{"compound": "2×1-reconstructed Si(001) surface with its top layer of Ge, otherwise clean", "system": "reaction BCl* → B* + Cl* (decomposition of an adsorbed fragment; the group's Cl moves to a surface Ge atom that is two bonds from its site) bridging the two atoms of one dimer (Ge and Ge), 2.36 nm² supercell", "method": "transition-state theory on rev-vdW-DF2//r²SCAN+rVV10", "remark": "r2SCAN+rVV10 missed its lab check on barriers; a state with two lone dangling bonds may have a lower, spin-polarized form; the reference surface isn't in its lowest form", "log10 of the first-order rate constant for barrier crossing in 1/s at 400 °C": 1.9, "log10 of the first-order rate constant for barrier crossing in 1/s at 600 °C": 4.2, "log10 of the first-order rate constant for barrier crossing in 1/s at 800 °C": 5.7, "log10 of the first-order rate constant for barrier crossing in 1/s at 1000 °C": 6.7}
{"compound": "reaction AlH3(N(CH3)3)* → AlH2(N(CH3)3)* + H* on Al/Rh-terminated RhAl(110) precovered with 3.0 PF3 per nm²", "system": "surface cell area 1.01 nm²", "method": "harmonic transition-state theory on rev-vdW-DF2", "remark": "this method missed its lab check on clean surfaces' barriers; may be too fast, as any rise to the separated fragments isn't counted", "log10 k_fwd (s⁻¹) at 200 °C": 12.8, "log10 k_fwd (s⁻¹) at 300 °C": 12.9, "log10 k_fwd (s⁻¹) at 400 °C": 12.9, "log10 of the reactive sticking probability at 300 °C, assuming no blocking by the layer": 0.0}
{"compound": "amorphous Al3O3N network", "system": "reaction Al-O + H2 → Al-H + H-O of one molecule with one Al-O bond, for one typical Al–O bond of length 1.79 Å, Al bound to 2 O and 2 N, departing O bound to 3 Al, Al–O–Al angles of 119° and 139° to this bond", "method": "r²SCAN+rVV10", "remark": "this method missed its lab check on reaction energies; a learned potential made the glass; other bonds change too; the search is unsure in glasses with a metal; the attacked bond doesn't fully break", "G(products) − G(reactants) at 25 °C with each gas at 1 bar [eV]": 2.82, "G(products) − G(reactants) at 400 °C with each gas at 1 bar [eV]": 3.32, "G(products) − G(reactants) at 900 °C with each gas at 1 bar [eV]": 4.01}
{"compound": "3C-silicon carbide", "system": "P on the Si site next to a C-site vacancy, 3C polytype, charge +2, spin 1/2, about C3v symmetry, nucleus: C with 4 Si at 1.88 to 1.89 Å, 4.68 Å from the atom with the most spin, mean of 3 alike", "method": "DFT-HSE06", "A(¹³C) principal value (smallest in magnitude) [MHz]": 3.65, "¹³C hyperfine tensor eigenvalue with the second-largest absolute value [MHz]": 3.69, "¹³C hyperfine principal value Azz (largest in magnitude) [MHz]": 7.86, "core-polarization contribution to the ¹³C isotropic hyperfine coupling constant [MHz]": -1.41}